First-principles data

| compound | space group | theory | result |
|---|---|---|---|
| Na$_2$Sr$_6$Rh | Fm$\bar{3}$m | r2SCAN | magnetisation μ$_{0M}$ 0.010 T; spin polarization at E$_F$ 11 % |
| half-Heusler ZrCoAs | - | r²SCAN shifted to the HSE06 gap | n(0) 3.90; high-frequency dielectric constant ε$_∞$ 15.2; index of refraction at 589 nm 4.65; energy at which direct absorption first reaches 1 per micrometre 2.64 eV; calculated excess of the optical onset over the energy gap 0.79 eV; energy at which direct absorption first reaches 10 per micrometre 2.66 eV |
| Ba$_2$Ni$_3$O$_8$ | C2/m | r²SCAN+U | average Bader charge of Ba 1.60 e; average Bader charge of Ni 1.54 e; average Bader charge of O -0.98 e |
| Hg$_2$AuInS$_4$ | I$\bar{4}$2m | r²SCAN+rVV10 | solar absorptance α$_s$ (opaque) 73 %; visible light transmission (VLT) through a 10 nm film 55 %; hyperbolic bandwidth 0.00 eV; mean imaginary part of the interband dielectric function from 800 to 2500 nm 3.7 |
| Y$_2$HfN$_3$ | Immm | r2SCAN | DOS at the Fermi level 0.18 per eV per atom |
| RaBPO$_5$ | P3$_2$21 | r2SCAN | Bader volume averaged over Ra sites 27.1 Å³; Bader volume averaged over B sites 1.2 Å³; Bader volume averaged over P sites 2.9 Å³; Bader volume averaged over O sites 15.4 Å³ |
| Rb$_4$MgH$_6$ | P4/mnc | r²SCAN with spin–orbit coupling | spin splitting ΔE$_{VB}$ 0.00 meV; coefficient α of the SOC-induced valence-band spin splitting 0.00 eV Å; conduction-band spin splitting 0.00 meV; conduction-band spin-splitting coefficient α 0.00 eV Å |
| Tb$_3$Co$_2$Ge$_4$ | C2/m | r2SCAN | stiffness coefficient c$_{46}$ 8.8 GPa |
| LaNbGe | I4/mmm | r2SCAN | distance between the nearest niobium and germanium atoms 2.79 angstrom; distance between the nearest lanthanum and germanium atoms 3.08 angstrom |
| PdRh$_3$Se$_8$ | C2/m | r²SCAN+rVV10 | small-sphere absorption in water over the 400–700 nm range 15 μm²/μm³; small-sphere absorption in water over the 700–1350 nm range 5.9 μm²/μm³ |
| NiP$_2$O$_7$ | R$\bar{3}$ | r²SCAN+U | average Bader charge of Ni 1.71 e; average Bader charge of P 3.89 e; average Bader charge of O -1.36 e |
| Sr$_2$AuZn$_7$ | P$\bar{4}$m2 | r2SCAN | L* (CIELAB colour) 88; CIE a* 1; CIELAB b* 2; colour coordinate C* (CIELAB) 3 |